Simulation summary

Formula	Symmetry	Case	Functional	Remark	Work function [eV]
Nb4CrN5	I4/mmm	(001) surface, 11.0 Å film	DFT-PBEsol	not the ground state	3.33